Computed values

| Formula | Symmetry | Method | Result |
|---|---|---|---|
| bcc In | - | r2SCAN+D3(BJ) | N(E) within ~0.2 eV of E_F 0.432 states/eV per atom; ⟨v_F⟩ 16.30 10⁵ m/s; C11 39.65 GPa; C12 46.72 GPa; C44 9.04 GPa |
| GeTiO₄ | No. 164 | HSE03 | calculated E_gap 4.4 eV |